Pb₂H₇NS (Cc, no. 9) was studied in rVV10, where its formation energy equals -0.05 eV/atom. Within MACE-MPA-0 (machine-learned potential), Zr₄Pd₃Au (Pm, no. 6) is found to have a formation energy of -0.60 eV/atom. Within hybrid DFT (HSE06), Ir₂RhAl₄ (R3̄m, no. 166) is found to have a formation energy of -1.07 eV/atom. Gd₃Pb₇ (Cmmm, no. 65) was studied in DFT (r2SCAN), where its formation energy equals -0.45 eV/atom. Within DFT-PBEsol, ZrGa₂F₈ (C2/m, no. 12) is found to have a formation energy of -2.95 eV/atom. NbRu2Al3 (P4/mmm) was studied in DFT (LDA), where its formation energy equals -0.52 eV/atom. InSbS₂ (R3m, no. 160) was studied in DFT (LDA) (remark: doubtful: it includes the strain energy of another functional's geometry), where its formation energy equals -0.32 eV/atom. Within PET-OMat-S+D3(BJ) (machine-learned potential), C₅H₅NTe₃ (P1̄, no. 2) is found to have a formation energy of 0.27 eV/atom. Zr4C2PO (R-3m) was studied in SevenNet-l3i5 (machine-learned potential), where its formation energy equals -1.42 eV/atom. V₃ZnN₂ (P6₃/mmc, no. 194) was studied in DFT-PBEsol, where its formation energy equals -0.94 eV/atom. Mg₂Y₃ (P4/mmm, no. 123) was studied in DFT (LDA), where its formation energy equals -0.07 eV/atom. TiW₃ (Immm, no. 71) was studied in PET-OMAD-S (machine-learned potential), where its formation energy equals -0.07 eV/atom.